First-principles data

trigonal CSi5 [P3m1] / DFT (PBE) / ΔHf 0.27 eV atom⁻¹
half-Heusler GeHfPt / DFT (PBE) / directionally averaged hole effective mass (harmonic mean) 0.298 m₀
hexagonal MoNbS4 [P-6m2], on the lattice of MoReS4 / PBE+D3(BJ) / calculated Eg 0.00 eV
cubic Al3Mn [Pm-3m] / DFT (r2SCAN) / net magnetic moment μ 0.84 μB per atom
rhombohedral Co3NiSi4 [R3] / MACE-MPA-0 (machine-learned potential) / ΔHf -0.58 eV atom⁻¹
matlockite-type SrFBr [P4/nmm] / DFT (r2SCAN) / average electron effective mass 0.52 m₀
orthorhombic CNNbW [Pmm2] / r2SCAN+SOC / near-Fermi-level density of states (DOS, window half-width ≈ 0.4 eV) 0.108 states/eV per atom
tetragonal HfO4V [I-4m2], spins alternating (110) planes / DFT (PBEsol) / calculated Eg 0.00 eV